DFT results

HSE06+D3(BJ) gives ordered GaSe$_{0.5}$S$_{0.5}$ (Cm, no. 8) a calculated E$_{g}$ of 1.90 eV.